Calculated properties

Task: estimate the HSE06 on r²SCAN geometries result for an O atom (bonded to 1 Ga and 3 Zn; 3.00 Å from the defect) at an O vacancy holding one H (charge -1; as H on metal; the missing O was bonded to 1 In, 1 Ga and 2 Zn; nearest metals In at 2.0 Å, Zn at 2.0 Å, Zn at 2.1 Å, Ga at 2.2 Å and Zn at 3.4 Å) in amorphous In-Ga-Zn oxide (In:Ga:Zn = 1:1:2) (remark: such values missed their lab check; a learned potential made the glass; metals trap two of the electrons, and in HSE06 such forms are almost never as stable as charge +1).
Answer: ¹⁷O C_Q 3.51 MHz

Q: What does HSE06 on r²SCAN geometries give for an O atom (bonded to 1 Ga and 2 Zn; 2.66 Å from the defect) at an O vacancy with one H 3.5 Å away (charge -1; as H on metal; the missing O was bonded to 2 Ga and 1 Zn; the metals nearest to the vacant site are Ga at 1.3 Å, Ga at 1.8 Å, Zn at 2.1 Å, Ga at 3.2 Å and Ga at 3.5 Å) in amorphous Ga-Zn oxide (Ga:Zn = 2:1) (remark: such values missed their lab check; a learned potential made the glass; metals trap two of the electrons)?
A: The ¹⁷O C_Q is -5.54 MHz.